At the ωB97M-V//ωB97X-D3(BJ) level, the gas-phase dissociation TaF5(SMe2)⁺ (in loosely held pieces) → TaF5⁺ + Me2S (remark: not checked against measurements) shows a 0 K dissociation energy of 5.13 eV.